compound  case  theory  remark  result
non-crystalline HfF4  ligand transfer F* + SiHCl(CH3)2 → Cl* + SiHF(CH3)2, which hands Cl to a top Hf atom (originally bonded to 6 F), 1.39 nm² cell  HSE06-D3(BJ)//r2SCAN+rVV10  r2SCAN+rVV10 missed its lab check on barriers; one site of one small amorphous model  activation barrier relative to the adsorbed state 0.61 eV; transition-state energy relative to the separated reactants -0.24 eV; activation energy of the reverse reaction, measured from the adsorbed products 0.75 eV; overall barrier including desorption (largest rise from any state to a later one) 0.79 eV
orthorhombic Hf0.5Zr0.5O2 thin film between (111)-oriented TiN electrodes  O atom (bonded to 2 Ti at 2.12 to 2.32 Å and 2 Zr at 2.13 to 2.17 Å; 2.9 Å from the defect's centre; 1.6 Å into the orthorhombic Hf0.5Zr0.5O2 from the electrode's outer plane that the polarization points towards) at Al on Ti's site (in the electrode's outer plane that the polarization points towards) in a stack  DFT-r2SCAN  one small model of the interface; includes a wider rearrangement of the stack; atoms move off their sites; the stack's own moments are left out  ground-state Bader charge of O -1.40 e; core-hole-induced increase in on-site electron occupation for bands within about 1 eV of E_F -0.01
elementary step AlF2I* + * → AlF2* + I* on Al3Ti(110) with Al termination  -  RPBE//rev-vdW-DF2  this method puts whole depositions too far uphill  ΔE of reaction with adsorbates at infinite separation 0.14 eV
CH2C(CH)O* dissociation into CH2CO* and CH* on Ir(111)  -  rev-vdW-DF2  -  transition-state C–C bond length for the bond being broken 1.80 Å; abs(ν_imag) at the TS, rigid slab 442 cm^-1; net atomic Bader charges summed over the adsorbate in the transition state -0.44 e; ΔE_ZPE‡ for the forward reaction -0.07 eV